Relaxed structures from a DFT study of Hf on Si's site near the interface of HfO2 on Si(001)

They can include metastable forms and reference structures, such as a clean host or a free molecule. Learned potentials proposed many of the starting structures, and made any amorphous part.

A periodic cell (H4Hf40O90Si103, charge +1, net moment 1 μB), relaxed in r2SCAN:
237
Lattice="10.8885 0 0 0 10.8885 0 -0.3885 -0.5417 31.6355" pbc="T T T"
O 1.399 9.389 0.138
O 1.206 4.157 0.277
Si 5.319 10.653 0.357
Si 0.193 10.427 0.532
Si 2.435 3.1 0.562
Si 7.49 3.21 0.701
Si 5.944 5.089 0.731
Si -0.004 5.2 0.666
Si 2.427 8.215 0.684
Si 1.283 1.327 1.683
Si 6.553 1.324 1.754
Si 9.346 9.353 1.833
Si 9.342 4.013 1.942
Si 4.054 4.158 1.889
Si 3.982 9.458 1.886
Si 1.182 6.745 1.972
Si 6.872 6.796 2.014
Si 8.052 -0.007 3.093
Si 2.599 -0.007 3.17
Si 10.771 2.598 3.157
Si 5.267 2.663 3.236
Si 5.381 8.125 3.23
Si 2.653 5.451 3.264
Si 10.721 8.12 3.277
Si 8.119 5.414 3.379
Si 9.387 1.3 4.543
Si 1.25 4.02 4.525
Si 6.719 9.537 4.536
Si 3.928 1.32 4.6
Si 6.669 4.014 4.604
Si 3.983 6.806 4.62
Si 1.228 9.514 4.558
Si 9.448 6.776 4.705
Si 5.335 -0.033 5.92
Si 10.738 -0.043 5.926
Si 2.577 2.69 5.943
Si 8.053 2.664 5.937
Si 2.593 8.16 5.94
Si -0.06 5.382 5.961
Si 5.317 5.401 5.956
Si 8.036 8.168 5.95
Si 1.205 1.331 7.284
Si 6.683 1.317 7.31
Si 3.944 4.047 7.318
Si 9.415 4.042 7.283
Si 1.266 6.767 7.325
Si 6.678 6.791 7.29
Si 3.965 9.505 7.286
Si 9.397 9.497 7.326
Si 2.588 -0.025 8.62
Si 8.057 5.425 8.617
Si 8.03 -0.041 8.69
Si 5.317 2.681 8.667
Si 10.756 2.692 8.657
Si 2.606 5.409 8.703
Si 5.301 8.13 8.65
Si 10.758 8.121 8.668
Si 3.92 1.319 10.013
Si 9.4 1.345 10.022
Si 1.217 4.039 10.045
Si 6.697 4.082 9.98
Si 3.977 6.775 10.047
Si 9.393 6.751 10.028
Si 1.251 9.5 9.992
Si 6.639 9.481 10.034
Si -0.096 -0.014 11.344
Si 8.05 2.746 11.35
Si 5.255 -0.043 11.385
Si 2.576 2.67 11.403
Si -0.135 5.404 11.412
Si 5.342 5.393 11.385
Si 2.596 8.148 11.371
Si 7.981 8.079 11.37
Si 6.606 1.426 12.628
Si 9.384 9.492 12.59
Si 3.967 4.031 12.731
Si 1.27 6.77 12.73
Si 1.224 1.319 12.801
Si 9.393 4.055 12.801
Si 6.654 6.723 12.816
Si 3.909 9.482 12.799
Si 8.009 0.041 13.807
Si 10.715 8.148 13.963
Si 5.294 2.692 14.141
Si 2.672 5.411 14.1
Si 5.242 8.077 14.148
Si 2.565 -0.035 14.205
Si -0.1 2.719 14.174
Si 8.02 5.362 14.213
Si 6.7 9.594 15.152
Si 9.257 1.317 15.3
Si 9.487 6.766 15.409
Si 1.139 9.418 15.443
Si 1.331 4.093 15.52
Si 3.981 1.304 15.578
Si 6.616 4.017 15.617
Si 3.94 6.721 15.649
Si 8.126 8.337 16.429
Si 10.332 10.595 16.556
Si 0.351 5.867 16.713
Si 1.998 7.614 16.668
Si 5.574 -0.015 16.753
Si 7.704 2.286 16.792
Si 2.926 2.968 16.899
Si 5.161 5.2 17.109
O 9.183 9.483 17.207
O 6.662 1.099 17.346
O 6.988 7.643 17.324
O 4.05 4.013 17.614
O 10.569 0.437 18.021
H 8.406 2.827 17.983
O 5.017 9.894 17.973
H 2.164 8.039 18.076
O -0.02 5.418 18.223
O 2.362 2.352 18.317
O 5.747 5.762 18.541
Hf 5.97 8.007 19.01
Hf 9.197 10.246 19.299
Hf 0.965 1.403 19.44
O 7.696 8.989 19.401
O 1.659 10.308 19.533
O 3.904 7.912 19.568
Hf 3.666 10.011 19.691
O 10.546 2.844 19.783
O 8.556 6.161 19.839
O 8.052 0.911 19.899
O 4.284 1.084 19.934
Hf 10.091 4.864 19.946
O 5.937 3.028 20.031
Hf 3.888 3.195 20.11
O 10.097 8.759 20.285
O 2.442 4.578 20.445
Hf 6.807 4.977 20.429
O 8.472 3.784 20.64
O 5.471 9.769 20.633
O 10.462 0.389 20.781
Hf 6.207 0.964 20.765
O 6.499 7.151 20.752
O 4.779 5.092 21.015
O 2.035 1.975 21.062
Hf 3.3 6.645 21.105
Hf 8.372 7.857 21.16
Hf 9.186 2.027 21.372
O 0.321 5.284 21.526
Hf 0.832 9.597 21.457
O 1.486 7.661 21.551
O 2.923 10.083 21.629
O 7.636 9.87 21.878
O 7.293 1.964 22.203
O 3.974 2.928 22.174
Hf 1.648 3.82 22.251
O 4.397 7.675 22.322
O 9.114 6.337 22.413
O 6.861 4.926 22.494
O 5.224 0.516 22.641
O -0.244 2.841 22.559
Hf 3.187 0.901 22.693
Hf 5.696 9.117 22.709
O 10.158 8.731 22.828
O 2.968 5.486 22.888
Hf 0.136 6.772 22.968
Hf 4.937 4.559 23.142
O 1.034 -0.238 23.272
O 7.391 7.948 23.254
O 9.198 0.783 23.421
O 2.037 2.27 23.681
Hf 8.61 9.76 23.698
Hf 7.822 5.997 24.005
Hf 0.194 1.509 24.079
Hf 6.773 1.473 24.105
O 0.817 5.065 24.058
O 1.588 7.773 24.323
O 5.75 3.162 24.356
O 6.669 10.353 24.384
O 3.295 -0.215 24.479
O 5.726 5.94 24.506
O 4.962 8.596 24.744
O 9.907 6.668 24.841
Hf 2.537 6.045 24.941
O 3.598 4.319 24.982
Hf 1.633 9.631 25.219
O 8.493 4.412 25.268
O 0.258 2.895 25.541
O 5.197 1.265 25.678
O 8.813 9.62 25.709
O 0.717 0.443 25.802
O 7.982 1.508 25.8
Hf 10.501 4.829 25.782
O 7.629 7.054 25.848
Hf 4.728 10.252 25.902
Hf 5.64 7.21 26.02
Hf 4.376 3.014 26.172
O 3.629 6.867 26.458
O 1.393 5.689 26.569
Hf 9.39 7.764 26.554
O 0.31 8.789 26.705
O 2.986 9.57 26.789
Hf 7.819 3.251 26.923
O 5.894 4.02 26.934
O 6.172 9.16 27.108
Hf 8.058 -0.147 27.317
Hf 0.496 1.869 27.346
O 2.616 2.662 27.337
O 9.807 3.411 27.384
O 9.885 6.026 27.533
O 9.83 0.548 27.877
O 4.579 0.199 28.031
O 5.99 6.631 28.037
O 7.122 1.595 28.108
Hf 2.443 6.705 28.179
O 8.979 8.965 28.197
O 1.414 0.251 28.604
O 3.721 5.213 28.639
Hf -0.038 9.701 28.608
O 7.815 4.293 28.751
Hf 5.846 4.8 28.937
Hf 3.053 9.974 28.85
Hf 10.186 4.669 29.041
Hf 6.011 8.362 29.016
O 1.537 8.478 28.998
O 4.832 2.904 29.108
O 0.586 2.994 29.076
O 4.028 8.182 29.076
Hf 2.56 3.587 29.164
O 1.269 5.384 29.208
Hf 5.657 1.133 29.367
O 7.081 10.294 29.393
O 7.619 7.561 30.012
O 4.266 -0.144 30.578
O 9.984 9.991 30.616
O 2.757 2.393 30.749
O 5.447 5.094 30.837
H 7.373 2.331 30.864
O 9.802 5.137 30.916
Hf 8.042 9.119 30.928
H 2.663 6.999 31.147
O 6.025 9.054 31.361

A periodic cell (H4Hf40O90Si103, charge +2), relaxed in r2SCAN:
237
Lattice="10.8885 0 0 0 10.8885 0 -0.3885 -0.5417 31.6355" pbc="T T T"
O 6.636 9.867 0.069
O 1.366 9.35 0.182
O 1.215 4.161 0.298
Si 0.136 10.353 0.525
Si 5.343 10.785 0.459
Si 2.441 3.104 0.574
Si 7.516 3.286 0.743
Si 0.01 5.215 0.67
Si 6.049 5.243 0.738
Si 2.45 8.216 0.72
Si 1.242 1.307 1.731
Si 6.526 1.455 1.839
Si 4.083 4.238 1.89
Si 9.141 9.182 1.925
Si 3.989 9.504 1.903
Si 9.367 4.053 1.978
Si 1.185 6.761 1.995
Si 7.078 7.026 2.026
Si 7.985 0.011 3.123
Si 2.599 0.016 3.201
Si 10.766 2.617 3.193
Si 5.418 8.192 3.24
Si 5.253 2.771 3.297
Si 2.655 5.475 3.283
Si 10.732 8.139 3.315
Si 8.164 5.49 3.4
Si 9.382 1.302 4.551
Si 3.918 1.375 4.62
Si 1.257 4.041 4.551
Si 6.673 4.104 4.63
Si 4.011 6.834 4.613
Si 1.231 9.554 4.588
Si 6.69 9.592 4.606
Si 9.471 6.812 4.769
Si 8.054 2.702 5.928
Si 2.61 8.188 5.94
Si 5.309 0.024 5.962
Si 10.734 -0.015 5.955
Si 2.573 2.722 5.976
Si -0.044 5.402 5.997
Si 5.324 5.459 5.992
Si 8.036 8.211 5.983
Si 1.2 1.361 7.308
Si 6.68 1.371 7.322
Si 3.949 4.082 7.337
Si 9.416 4.061 7.296
Si 1.288 6.795 7.338
Si 6.682 6.836 7.324
Si 3.953 9.54 7.307
Si 9.399 9.53 7.355
Si 2.578 0.002 8.642
Si 8.057 5.45 8.63
Si 8.027 0.001 8.701
Si 5.317 2.719 8.688
Si 10.751 2.718 8.677
Si 2.614 5.44 8.723
Si 10.767 8.147 8.679
Si 5.297 8.17 8.671
Si 3.918 1.347 10.024
Si 9.397 1.374 10.039
Si 6.699 4.113 9.997
Si 9.401 6.773 10.035
Si 1.249 9.524 10.011
Si 6.637 9.52 10.045
Si 1.218 4.067 10.056
Si 3.98 6.805 10.065
Si -0.101 0.009 11.356
Si 5.25 -0.015 11.397
Si 2.574 2.695 11.412
Si 8.048 2.772 11.363
Si -0.135 5.426 11.423
Si 5.343 5.421 11.398
Si 7.981 8.105 11.369
Si 2.594 8.171 11.384
Si 6.603 1.45 12.635
Si 9.381 9.512 12.596
Si 3.967 4.054 12.737
Si 1.27 6.79 12.739
Si 1.222 1.341 12.807
Si 9.393 4.076 12.809
Si 6.656 6.748 12.822
Si 3.907 9.503 12.806
Si 8.005 0.061 13.808
Si 10.71 8.163 13.965
Si 5.29 2.71 14.145
Si 2.671 5.429 14.105
Si 2.561 -0.017 14.206
Si -0.104 2.737 14.18
Si 8.018 5.38 14.217
Si 5.239 8.095 14.152
Si 6.697 9.611 15.15
Si 9.252 1.333 15.303
Si 9.488 6.777 15.411
Si 1.137 9.431 15.44
Si 1.331 4.107 15.522
Si 3.979 1.317 15.577
Si 6.615 4.029 15.617
Si 3.939 6.737 15.654
Si 8.118 8.344 16.419
Si 10.326 10.602 16.546
Si 0.354 5.881 16.712
Si 1.996 7.631 16.669
Si 5.57 -0.005 16.751
Si 7.697 2.297 16.797
Si 2.923 2.976 16.896
Si 5.159 5.206 17.105
O 9.177 9.49 17.197
O 6.975 7.645 17.305
O 6.651 1.111 17.35
O 4.049 4.017 17.621
O 10.565 0.436 18.015
H 8.398 2.838 17.988
O 5.011 9.896 17.965
H 2.154 8.064 18.075
O -0.012 5.421 18.221
O 2.369 2.352 18.318
O 5.754 5.761 18.536
Hf 5.972 7.998 19
Hf 9.196 10.231 19.286
Hf 0.964 1.385 19.424
O 7.705 8.966 19.386
O 1.655 10.293 19.519
O 3.903 7.897 19.552
Hf 3.659 9.99 19.672
O 10.549 2.829 19.777
O 8.553 6.144 19.819
O 8.047 0.894 19.885
O 4.265 1.068 19.937
Hf 10.091 4.847 19.928
O 5.93 3.01 20.003
Hf 3.878 3.181 20.064
O 10.107 8.74 20.257
O 2.435 4.556 20.425
Hf 6.806 4.965 20.402
O 8.466 3.765 20.611
O 5.476 9.757 20.608
Hf 6.199 0.966 20.737
O 6.503 7.146 20.749
O 10.458 0.371 20.772
O 4.775 5.072 20.986
O 2.02 1.95 21.056
Hf 3.289 6.62 21.075
Hf 8.39 7.833 21.14
Hf 9.183 2.014 21.349
Hf 0.826 9.572 21.438
O 0.321 5.253 21.513
O 1.48 7.636 21.535
O 2.914 10.061 21.618
O 7.658 9.825 21.856
O 3.966 2.906 22.14
O 7.291 1.949 22.178
Hf 1.644 3.789 22.229
O 4.393 7.644 22.289
O 9.117 6.295 22.394
O 6.859 4.891 22.466
O 5.231 0.495 22.623
O -0.251 2.811 22.557
Hf 3.197 0.888 22.655
Hf 5.708 9.075 22.655
O 10.144 8.684 22.796
O 2.958 5.462 22.862
Hf 0.137 6.741 22.949
Hf 4.927 4.524 23.096
O 7.392 7.907 23.245
O 1.001 -0.287 23.276
O 9.174 0.763 23.43
O 2.038 2.234 23.668
Hf 8.612 9.725 23.68
O 0.813 5.03 24.05
Hf 7.83 5.955 23.973
Hf 6.788 1.434 24.075
Hf 0.191 1.478 24.066
O 5.73 3.113 24.317
O 1.577 7.746 24.311
O 6.679 10.316 24.349
O 3.274 -0.22 24.465
O 5.727 5.893 24.464
O 4.933 8.579 24.683
O 9.905 6.629 24.832
O 3.599 4.301 24.945
Hf 2.526 6.014 24.914
Hf 1.628 9.608 25.195
O 8.488 4.37 25.264
O 0.265 2.858 25.54
O 5.23 1.221 25.665
O 8.824 9.579 25.702
O 0.71 0.408 25.801
O 7.981 1.463 25.806
Hf 10.499 4.788 25.771
O 7.622 7.018 25.819
Hf 5.624 7.179 25.927
Hf 4.715 10.226 25.855
Hf 4.367 2.967 26.105
O 3.629 6.84 26.431
Hf 9.374 7.715 26.537
O 1.394 5.654 26.557
O 0.303 8.748 26.706
O 2.988 9.543 26.78
Hf 7.814 3.213 26.92
O 5.867 3.929 26.941
O 6.186 9.142 27.019
Hf 8.059 -0.17 27.277
Hf 0.496 1.831 27.34
O 2.636 2.628 27.333
O 9.804 3.364 27.385
O 9.884 5.984 27.526
O 9.834 0.493 27.87
O 5.987 6.565 27.934
O 4.575 0.185 28.021
O 7.145 1.555 28.129
Hf 2.437 6.663 28.152
O 8.962 8.899 28.222
O 1.417 0.206 28.604
O 3.722 5.19 28.646
Hf -0.028 9.645 28.571
O 7.808 4.273 28.736
Hf 3.065 9.945 28.837
Hf 5.84 4.767 28.928
Hf 6.007 8.292 28.862
Hf 10.19 4.63 29.035
O 1.558 8.44 28.999
O 0.594 2.956 29.073
O 4.055 8.159 29.071
O 4.847 2.892 29.194
Hf 2.567 3.553 29.157
O 1.27 5.347 29.194
Hf 5.651 1.106 29.359
O 7.038 10.224 29.356
O 7.439 7.54 30.061
O 4.336 -0.174 30.596
O 9.979 9.952 30.617
O 2.746 2.369 30.761
O 5.508 5.167 30.829
Hf 8.012 9.148 30.829
H 7.401 2.373 30.918
O 9.814 5.13 30.913
H 2.679 7.005 31.177

A periodic cell (H4Hf40O90Si103, charge +2), relaxed in r2SCAN:
237
Lattice="10.8885 0 0 0 10.8885 0 -0.3885 -0.5417 31.6355" pbc="T T T"
O 1.21 4.199 0.074
O 6.054 0.85 0.254
Si 2.354 3.005 0.448
Si 0.111 10.348 0.48
Si 2.409 8.253 0.596
Si 7.73 3.311 0.739
Si 0.088 5.225 0.72
Si 6.121 5.103 0.8
Si 9.36 9.114 1.648
Si 1.23 1.266 1.657
Si 6.784 1.422 1.687
Si 4.073 4.102 1.685
Si 4.017 9.482 1.761
Si 1.261 6.788 1.966
Si 9.479 4.08 2.054
Si 6.911 6.831 2.112
Si 8.101 10.729 2.942
Si 2.661 0.013 3.098
Si 5.334 2.656 3.119
Si 10.835 2.564 3.192
Si 2.728 5.401 3.164
Si 5.35 8.142 3.205
Si 10.743 8.104 3.266
Si 8.182 5.441 3.457
Si 9.401 1.205 4.461
Si 3.992 1.336 4.532
Si 1.326 4.01 4.503
Si 1.295 9.505 4.499
Si 6.745 9.528 4.489
Si 6.715 3.982 4.565
Si 4.006 6.773 4.57
Si 9.524 6.79 4.752
Si 10.795 -0.063 5.88
Si 5.381 -0.026 5.876
Si 8.087 2.598 5.879
Si 2.651 2.684 5.916
Si 5.368 5.39 5.915
Si 2.625 8.131 5.899
Si 8.071 8.18 5.938
Si 0.008 5.36 5.959
Si 1.256 1.321 7.244
Si 9.46 3.995 7.234
Si 4.01 9.488 7.236
Si 6.725 1.299 7.295
Si 4.003 4.045 7.299
Si 1.316 6.759 7.319
Si 6.723 6.78 7.264
Si 9.447 9.501 7.305
Si 2.635 -0.042 8.586
Si -0.081 2.676 8.632
Si 8.107 5.399 8.579
Si 5.347 8.125 8.625
Si 8.085 -0.043 8.679
Si 5.369 2.677 8.651
Si 2.664 5.406 8.691
Si -0.089 8.116 8.651
Si 3.964 1.311 9.986
Si 9.453 1.344 10.014
Si 1.265 4.034 10.025
Si 6.749 4.075 9.969
Si 9.436 6.737 10
Si 4.029 6.775 10.039
Si 1.296 9.494 9.978
Si 6.689 9.475 10.015
Si -0.046 -0.016 11.339
Si 8.105 2.746 11.347
Si 8.026 8.067 11.35
Si 5.306 -0.038 11.366
Si 2.628 2.666 11.386
Si -0.086 5.403 11.395
Si 5.394 5.391 11.379
Si 2.642 8.145 11.365
Si 6.654 1.43 12.628
Si 9.424 9.486 12.577
Si 4.017 4.026 12.73
Si 1.317 6.761 12.73
Si 1.278 1.324 12.794
Si 9.443 4.067 12.797
Si 6.704 6.722 12.811
Si 3.959 9.491 12.783
Si 8.045 0.029 13.806
Si -0.129 8.151 13.954
Si 2.719 5.397 14.111
Si 5.285 8.08 14.133
Si 2.63 -0.019 14.2
Si -0.046 2.732 14.163
Si 5.357 2.708 14.158
Si 8.067 5.369 14.222
Si 6.727 9.588 15.165
Si 9.295 1.34 15.27
Si 9.531 6.782 15.416
Si 1.194 9.43 15.419
Si 4.045 1.317 15.596
Si 1.379 4.078 15.551
Si 3.989 6.736 15.642
Si 6.664 4.048 15.662
Si 8.175 8.361 16.441
Si 10.407 -0.245 16.514
Si 0.4 5.88 16.708
Si 2.045 7.632 16.656
Si 5.63 -0.011 16.788
Si 7.761 2.295 16.797
Si 3.004 2.975 16.94
Si 5.196 5.26 17.155
O 9.237 9.541 17.182
O 6.749 1.081 17.355
O 7.083 7.725 17.432
O 4.074 4.082 17.617
O 10.661 0.5 17.983
H 8.501 2.813 17.977
H 2.222 8.067 18.062
O 5.075 9.931 18.068
O 0.017 5.441 18.229
O 2.537 2.291 18.378
O 5.724 5.891 18.604
Hf 5.999 8.019 19.082
Hf 9.267 10.301 19.213
Hf 1.036 1.436 19.45
O 7.699 9.115 19.49
O 1.711 10.328 19.5
O 3.889 7.888 19.636
Hf 3.677 9.985 19.724
O 10.607 2.874 19.816
O 5.997 3.306 19.771
O 8.561 6.226 19.822
O 8.111 0.939 19.914
Hf 10.089 4.879 19.916
O 10.181 8.769 20.084
O 4.5 0.996 20.243
Hf 4.096 3.157 20.207
O 2.554 4.509 20.485
Hf 6.819 5.02 20.496
O 10.494 0.401 20.747
O 8.495 3.823 20.695
O 5.437 9.56 20.723
Hf 6.417 0.509 20.933
O 6.55 7.251 20.937
O 2.157 1.951 21.084
Hf 3.259 6.537 21.099
Hf 8.521 7.886 21.118
O 4.833 5.087 21.171
Hf 9.169 2.055 21.372
Hf 0.817 9.553 21.378
O 0.362 5.269 21.471
O 1.49 7.616 21.569
O 2.871 10.088 21.648
O 7.657 9.939 21.961
O 7.213 1.915 22.19
Hf 1.639 3.773 22.219
O 4.281 2.791 22.287
O 9.08 6.279 22.392
O 4.274 7.543 22.416
O -0.232 2.835 22.55
O 10.076 8.603 22.544
O 6.888 4.886 22.597
Hf 3.353 0.879 22.658
Hf 5.701 8.798 22.7
O 5.391 0.157 22.881
O 2.985 5.332 22.936
Hf 0.104 6.701 22.959
O 0.714 -0.365 23.254
Hf 5.008 4.499 23.291
O 9.148 0.866 23.436
O 7.509 8.044 23.398
O 2.064 2.166 23.615
Hf 8.801 9.767 23.74
O 0.785 4.983 24.016
Hf 7.787 6.075 24.03
Hf 6.791 1.433 24.127
Hf 0.202 1.516 24.057
O 3.017 -0.354 24.339
O 1.506 7.645 24.376
O 5.681 6.062 24.54
O 6.058 3.228 24.67
O 5.077 8.736 24.732
O 9.846 6.6 24.826
Hf 2.532 5.91 24.943
Hf 1.307 9.59 25.039
O 3.651 4.164 25.053
O 7.319 10.425 25.051
O 8.417 4.517 25.233
O 10.043 9.191 25.285
O 4.976 1.172 25.351
O 0.177 2.865 25.548
Hf 10.428 4.779 25.734
O 0.604 0.456 25.838
O 8 1.781 25.799
Hf 4.347 10.242 25.858
O 7.576 7.146 25.991
Hf 5.571 7.312 26.169
Hf 4.4 2.899 26.337
O 1.302 5.593 26.502
O 3.559 6.824 26.469
Hf 9.433 7.723 26.587
O 2.608 9.532 26.67
Hf 7.528 3.516 26.761
O 5.627 4.378 27.02
Hf 7.514 0.186 27.056
O 5.756 9.281 27.14
Hf 0.11 1.816 27.336
O 9.549 3.397 27.339
O 2.636 2.827 27.437
O 9.785 5.905 27.447
O 6.329 1.876 27.623
O 4.081 0.496 27.828
O 9.364 0.664 27.811
O 8.394 9.177 27.759
O 0.086 8.346 27.892
Hf 2.207 6.649 28.134
O 5.828 6.92 28.264
O 0.902 0.173 28.595
O 7.68 4.451 28.701
Hf 2.652 10.135 28.652
Hf 10.109 9.905 28.808
O 3.534 5.337 28.901
O 0.37 2.993 29.003
Hf 9.941 4.621 28.974
Hf 5.664 4.98 28.998
Hf 6.618 8.641 29.04
O 6.761 -0.143 29.079
O 2.731 8.267 29.097
Hf 2.344 3.636 29.219
O 0.988 5.388 29.199
Hf 5.25 1.181 29.319
O 4.798 3.135 29.437
O 8.102 7.63 29.94
O 3.933 -0.312 30.261
O 2.562 2.179 30.588
O 9.894 10.234 30.702
O 5.667 8.712 30.798
H 7.672 2.476 30.929
O 6.185 5.4 30.964
O 9.594 5.262 31.054
H 2.667 6.917 31.159
Hf 7.995 6.54 31.494
Si 4.761 9.847 31.525
O 0.967 8.823 31.572

A periodic cell (H4Hf40O90Si103, charge +2), relaxed in r2SCAN:
237
Lattice="10.8885 0 0 0 10.8885 0 -0.3885 -0.5417 31.6355" pbc="T T T"
O 1.133 4.145 0.217
O 1.251 9.231 0.186
Si 5.276 10.661 0.186
Si 0.055 10.322 0.402
Si 2.351 3.056 0.501
Si 7.486 3.155 0.741
Si 2.4 8.176 0.682
Si 5.964 5.061 0.848
Si 0.043 5.223 0.769
Si 1.196 1.232 1.66
Si 6.514 1.246 1.705
Si 9.279 9.252 1.845
Si 3.962 9.491 1.799
Si 3.988 4.091 1.885
Si 9.332 4.001 1.964
Si 7.032 6.899 2.042
Si 1.233 6.727 2.06
Si 2.573 -0.039 3.142
Si 10.763 2.55 3.147
Si 7.964 10.787 3.066
Si 5.251 2.597 3.204
Si 5.362 8.135 3.162
Si 2.657 5.387 3.316
Si 10.68 8.069 3.31
Si 8.105 5.38 3.421
Si 9.368 1.226 4.502
Si 1.232 3.959 4.548
Si 3.898 1.281 4.588
Si 6.635 3.962 4.593
Si 4.017 6.778 4.595
Si 1.221 9.493 4.554
Si 6.671 9.49 4.558
Si 9.443 6.725 4.756
Si 5.301 -0.066 5.924
Si 10.72 -0.084 5.919
Si 8.033 2.602 5.905
Si 2.593 8.113 5.912
Si 2.567 2.64 5.954
Si -0.065 5.327 5.988
Si 5.317 5.368 5.956
Si 8.014 8.13 5.963
Si 1.19 1.286 7.288
Si 6.667 1.28 7.303
Si 3.934 4.014 7.314
Si 9.398 3.977 7.275
Si 1.272 6.73 7.319
Si 6.671 6.747 7.302
Si 3.941 9.466 7.283
Si 9.383 9.463 7.326
Si 2.572 -0.068 8.623
Si 8.051 5.375 8.616
Si 5.287 8.091 8.648
Si 8.022 -0.072 8.688
Si 10.742 2.646 8.659
Si 5.31 2.651 8.662
Si 2.603 5.375 8.703
Si 10.757 8.088 8.658
Si 3.912 1.286 10.005
Si 9.391 1.308 10.028
Si 1.209 4.004 10.038
Si 6.69 4.044 9.984
Si 9.397 6.711 10.016
Si 6.63 9.45 10.026
Si 1.242 9.462 9.998
Si 3.971 6.74 10.051
Si -0.101 -0.048 11.348
Si 5.253 -0.071 11.378
Si 2.572 2.64 11.397
Si 8.048 2.715 11.354
Si -0.134 5.373 11.409
Si 5.34 5.361 11.388
Si 7.979 8.043 11.355
Si 2.594 8.115 11.374
Si 6.604 1.395 12.629
Si 9.38 9.456 12.587
Si 3.962 4 12.731
Si 1.27 6.737 12.732
Si 1.222 1.293 12.799
Si 9.393 4.029 12.799
Si 6.658 6.693 12.812
Si 3.913 9.455 12.792
Si 8.011 0.01 13.805
Si 10.716 8.116 13.961
Si 5.298 2.667 14.139
Si 2.672 5.382 14.104
Si 5.252 8.054 14.142
Si 2.575 -0.057 14.194
Si -0.099 2.699 14.173
Si 8.027 5.339 14.216
Si 6.71 9.565 15.156
Si 9.257 1.296 15.294
Si 9.498 6.74 15.42
Si 1.149 9.396 15.425
Si 1.333 4.067 15.529
Si 3.985 1.281 15.573
Si 6.619 3.995 15.617
Si 3.95 6.701 15.64
Si 8.148 8.323 16.438
Si 10.363 10.593 16.547
Si 5.575 -0.04 16.747
Si 0.367 5.849 16.729
Si 2.012 7.601 16.66
Si 7.704 2.261 16.793
Si 2.939 2.946 16.9
Si 5.164 5.184 17.109
O 9.219 9.473 17.202
O 6.662 1.071 17.345
O 7.02 7.632 17.346
O 4.049 4.007 17.579
O 10.619 0.441 18.007
H 8.415 2.806 17.976
O 5.016 9.862 17.963
H 2.191 8.045 18.061
O 0.01 5.42 18.25
O 2.376 2.317 18.304
O 5.741 5.749 18.545
Hf 5.968 7.998 19.011
Hf 9.253 10.237 19.278
O 7.711 9.013 19.402
Hf 1.006 1.415 19.457
O 1.668 10.305 19.534
O 3.897 7.865 19.586
Hf 3.663 9.985 19.682
O 8.118 0.914 19.847
O 10.597 2.862 19.806
O 8.584 6.17 19.841
O 4.352 1.043 19.918
O 5.984 3.032 19.979
Hf 10.126 4.879 19.981
Hf 3.982 3.148 20.244
O 10.114 8.757 20.313
Hf 6.821 4.954 20.419
O 2.517 4.554 20.524
O 5.471 9.686 20.604
Hf 6.277 0.818 20.708
O 8.507 3.798 20.656
O 6.51 7.132 20.732
O 10.497 0.397 20.763
O 2.127 1.996 21.092
O 4.835 5.046 21.11
Hf 3.338 6.607 21.141
Hf 8.375 7.847 21.118
Hf 9.21 2.021 21.364
Hf 0.863 9.611 21.468
O 0.369 5.322 21.555
O 1.536 7.671 21.604
O 2.946 10.082 21.619
O 7.572 9.989 21.872
O 7.261 1.941 22.117
O 4.189 2.824 22.313
Hf 1.648 3.847 22.29
O 4.414 7.649 22.34
O 9.163 6.408 22.405
O -0.226 2.88 22.547
O 6.916 4.965 22.499
O 5.211 0.418 22.599
Hf 3.163 0.886 22.736
Hf 5.668 9.108 22.73
O 10.218 8.802 22.889
O 3.08 5.399 22.986
Hf 0.183 6.817 23.012
O 1.071 -0.159 23.229
O 7.42 8.019 23.206
O 9.268 0.803 23.299
Hf 5.064 4.533 23.259
O 2.034 2.319 23.707
Hf 8.616 9.823 23.655
Hf 6.594 1.452 23.937
Hf 7.835 6.085 23.967
Hf 0.195 1.551 24.076
O 0.878 5.086 24.095
O 3.254 -0.292 24.433
O 1.675 7.733 24.377
O 6.616 10.36 24.431
O 5.717 6.028 24.519
O 6.3 3.326 24.557
O 4.922 8.598 24.75
O 9.954 6.746 24.846
O 8.651 4.495 25.036
Hf 2.646 6 24.99
O 3.759 4.227 25.165
Hf 1.6 9.613 25.229
O 4.942 1.409 25.383
O 7.941 1.421 25.576
O 0.118 2.916 25.602
O 8.821 9.657 25.651
O 0.686 0.463 25.781
Hf 10.524 4.907 25.781
O 7.637 7.051 25.847
Hf 4.726 10.313 25.827
Hf 5.669 7.318 26.107
Hf 7.667 3.236 26.331
Hf 4.324 2.944 26.497
O 3.686 6.829 26.549
Hf 9.378 7.854 26.538
O 1.441 5.716 26.603
O 0.306 8.787 26.721
O 2.989 9.558 26.737
O 5.966 4.193 26.981
O 6.164 9.268 27.037
Hf 7.93 -0.11 27.226
Hf 0.363 1.841 27.352
O 2.451 2.772 27.363
O 9.436 3.537 27.384
O 9.881 6.078 27.516
O 4.414 0.488 27.816
O 9.712 0.582 27.846
O 6.957 1.797 27.82
O 6.042 6.773 28.141
Hf 2.391 6.825 28.192
O 8.851 9.005 28.151
O 1.336 0.309 28.514
Hf -0.153 9.781 28.669
O 4.656 3.055 28.839
Hf 5.7 4.955 28.838
Hf 3.048 10.039 28.752
O 3.652 5.39 28.902
O 0.408 3.084 29.014
Hf 10.043 4.723 28.974
O 4.16 8.405 29.01
O 1.547 8.574 29.009
O 6.87 -0.347 29.127
Hf 5.601 1.23 29.183
Hf 2.394 3.71 29.155
O 1.15 5.468 29.2
Hf 6.238 8.579 29.239
O 7.824 4.775 29.393
O 7.685 7.488 30.206
O 4.247 0.031 30.474
O 10.139 10.168 30.537
O 2.674 2.463 30.68
H 7.292 2.384 30.874
O 5.722 5.128 30.916
O 9.795 5.339 31.052
Hf 7.778 5.879 31.081
H 2.615 6.938 31.145
O 5.817 8.974 31.198
